Within PBE+D3(BJ), a 2D sheet of Hf3SSe5 in Cm, monoclinic (2L) is found to have an EA of 5.03 eV.